Crystal  Symmetry  Theory  Result
Ti2FeCo3  P-3m1  r2SCAN  resistivity × MFP, worst axis 17.3 ×10⁻¹⁶ Ω m²; spin polarisation of the current 45 %
PdNb$_{4}$Ta$_{3}$  No. 47  r2SCAN  resistivity × MFP, worst axis 11.8 ×10⁻¹⁶ Ω m²
Al$_{3}$AgSc$_{4}$  No. 139  r2SCAN  resistivity × MFP, worst axis 18.9 ×10⁻¹⁶ Ω m²
Re$_{4}$V$_{5}$  No. 139  r2SCAN  resistivity × MFP, worst axis 10.4 ×10⁻¹⁶ Ω m²
In$_{4}$Zn$_{2}$Ba$_{3}$  No. 12  r2SCAN  resistivity × MFP, worst axis 107 ×10⁻¹⁶ Ω m²
Pa2GeAs3  P-4m2  r2SCAN  resistivity × MFP, worst axis 55.8 ×10⁻¹⁶ Ω m²
CaGeP  P4/nmm  r2SCAN  resistivity × MFP, worst axis 53.3 ×10⁻¹⁶ Ω m²
Rh$_{3}$Ni$_{2}$La  No. 191  r2SCAN  resistivity × MFP, worst axis 9.60 ×10⁻¹⁶ Ω m²
Cm$_{4}$Rh$_{3}$Cu  No. 25  r2SCAN  resistivity × MFP, worst axis 27.8 ×10⁻¹⁶ Ω m²
Y3AlN2  P63/mmc  r2SCAN  resistivity × MFP, worst axis 133 ×10⁻¹⁶ Ω m²
Cu$_{15}$Ni$_{2}$Sr$_{2}$  No. 166  r2SCAN  resistivity × MFP, worst axis 15.7 ×10⁻¹⁶ Ω m²
Sr2Pd4CuP3  P-4m2  r2SCAN  resistivity × MFP, worst axis 23.2 ×10⁻¹⁶ Ω m²
Mo$_{6}$V$_{3}$Nb$_{2}$  No. 12  r2SCAN  resistivity × MFP, worst axis 12.2 ×10⁻¹⁶ Ω m²
Mn8Co2C  Pmmm  r2SCAN  resistivity × MFP, worst axis 76.1 ×10⁻¹⁶ Ω m²
NiPd2Ge4  R-3m  r2SCAN  resistivity × MFP, worst axis 22.5 ×10⁻¹⁶ Ω m²
SnAl$_{3}$La$_{4}$  No. 25  r2SCAN  resistivity × MFP, worst axis 241 ×10⁻¹⁶ Ω m²